According to HSE06, iron substituting for magnesium in ordered Mg₀.₂₅Zn₀.₇₅Se [P4̄3m] (ordered phase of the alloy) has a distance from the Fe atom to its nearest neighbour, Se (charge +1) of 2.42 Å, a displacement of the Fe atom from the lattice site (charge +1) of 0.00 Å, a distance from the Fe atom to its nearest neighbour, Se (charge 0) of 2.48 Å and a displacement of the Fe atom from the lattice site (charge 0) of 0.00 Å.